tetragonal FrZnF4 (I4/mcm); hybrid DFT (HSE06); calculated band gap: 1.87 eV
monoclinic AuSiAs (C2); DFT (r2SCAN); calculated band gap: 0.60 eV
orthorhombic FrCuUTe3 (Cmcm); hybrid DFT (HSE06); calculated band gap: 1.59 eV
plumboselite (Pb3O2(SeO3)); hybrid DFT (HSE06); calculated band gap: 3.58 eV
Sr2Sc2O5 (C2/m); hybrid DFT (HSE06); calculated band gap: 5.26 eV
monoclinic CaZn2(AsO4)2·4H2O (Pc); hybrid DFT (HSE06); calculated band gap: 5.32 eV
Cs6CmS4 (P63mc); r²SCAN+rVV10; calculated band gap: 0.61 eV
tetragonal GdOAt (P4/nmm); hybrid DFT (HSE06); calculated band gap: 3.65 eV
Fr2Am3O6 (C2/m); hybrid DFT (HSE06); calculated band gap: 0.11 eV
VCoPt (Cmcm); DFT (r2SCAN); calculated band gap: 0.00 eV
monoclinic KFe2Br8 (C2/m); hybrid DFT (HSE06); calculated band gap: 1.42 eV
monoclinic Ba2CuAlF9 (P21); hybrid DFT (HSE06); calculated band gap: 4.31 eV
rhombohedral MgZn2Rh3O8 (R-3m); hybrid DFT (HSE06); calculated band gap: 0.00 eV
rhombohedral CsTcF6 (R-3m); hybrid DFT (HSE06); calculated band gap: 1.96 eV
monoclinic BaLa4S5 (C2/m); hybrid DFT (HSE06); calculated band gap: 0.00 eV
monoclinic Ca3GdTi4O12 (Pm); r²SCAN+U; calculated band gap: 0.00 eV